First-principles data

formula, symmetry, method, result
Ca₆ZrSe₈, #225, GGA-PBEsol, c44 23.89 GPa; VRH Poisson's ratio 0.231; vL (polycrystal) 4.595 km s⁻¹; polycrystalline transverse sound velocity 2.719 km s⁻¹; θD^el 301.5 K
InAl₂BAs₄, #156, MACE-MPA-0 (machine-learned potential), c44 21.68 GPa; VRH Poisson's ratio 0.330; Vickers hardness predicted by an empirical model 4.042 GPa; vL (polycrystal) 4.917 km s⁻¹; polycrystalline transverse sound velocity 2.474 km s⁻¹; θD^el 291.5 K
Bi2STeI2, P3m1, PET-MAD-S 1.6+D3(BJ) (machine-learned potential), c44 8.25 GPa; VRH Poisson's ratio 0.270
YHf₂N₃, #164, SevenNet-0 (machine-learned potential), c44 111.5 GPa; VRH Poisson's ratio 0.300; vL (polycrystal) 5.631 km s⁻¹; polycrystalline transverse sound velocity 3.008 km s⁻¹; θD^el 430.6 K
NbNi₂Cu, #139, MACE-MPA-0 (machine-learned potential), c44 145.4 GPa; VRH Poisson's ratio 0.298; vL (polycrystal) 6.190 km s⁻¹; polycrystalline transverse sound velocity 3.321 km s⁻¹; θD^el 471.8 K
ordered HfPtSe₃.₅Te₀.₅, #156, rVV10, c44 14.35 GPa; VRH Poisson's ratio 0.257
Ca2AgCd, Fm-3m, HSE12s, c44 20.06 GPa; VRH Poisson's ratio 0.291; vL (polycrystal) 3.418 km s⁻¹; polycrystalline transverse sound velocity 1.856 km s⁻¹; θD^el 203.2 K
ErPtP, #216, GGA-PBEsol, c44 -8.04 GPa
In₇As₅Sb₂, #119, PET-OMat-S (machine-learned potential), c44 29.77 GPa; VRH Poisson's ratio 0.285; Vickers hardness predicted by an empirical model 3.338 GPa; vL (polycrystal) 3.707 km s⁻¹; polycrystalline transverse sound velocity 2.034 km s⁻¹; θD^el 213.6 K
AuInTe₂, #122, PBEsol+SOC, c44 22.20 GPa; VRH Poisson's ratio 0.358; vL (polycrystal) 3.140 km s⁻¹; polycrystalline transverse sound velocity 1.476 km s⁻¹; θD^el 155.0 K
Ta4WMo, P4/mmm, PET-MAD-S 1.6 (machine-learned potential), c44 72.81 GPa; VRH Poisson's ratio 0.320; vL (polycrystal) 3.979 km s⁻¹; polycrystalline transverse sound velocity 2.047 km s⁻¹; θD^el 264.0 K
SrPtZn, #129, PET-MAD-S 1.6 (machine-learned potential), c44 35.26 GPa; VRH Poisson's ratio 0.312; vL (polycrystal) 3.241 km s⁻¹; polycrystalline transverse sound velocity 1.695 km s⁻¹; θD^el 198.5 K
Sc₂SrSnO₆, #146, SevenNet-0 (machine-learned potential), c44 53.45 GPa; VRH Poisson's ratio 0.316; vL (polycrystal) 6.582 km s⁻¹; polycrystalline transverse sound velocity 3.417 km s⁻¹; θD^el 480.3 K
LaCo₂SnSi, #107, PET-OMat-S (machine-learned potential), c44 70.04 GPa; VRH Poisson's ratio 0.283; vL (polycrystal) 4.695 km s⁻¹; polycrystalline transverse sound velocity 2.582 km s⁻¹; θD^el 324.4 K
ordered Cd₀.₆Mg₀.₄S₀.₈Te₀.₂, #160, PET-OMat-S+D3(BJ) (machine-learned potential), c44 12.67 GPa; VRH Poisson's ratio 0.367; vL (polycrystal) 4.219 km s⁻¹; polycrystalline transverse sound velocity 1.936 km s⁻¹; θD^el 219.6 K
Sr₂BiBr₂, #139, SevenNet-0 (machine-learned potential), c44 7.81 GPa; VRH Poisson's ratio 0.339; vL (polycrystal) 3.165 km s⁻¹; polycrystalline transverse sound velocity 1.562 km s⁻¹; θD^el 157.1 K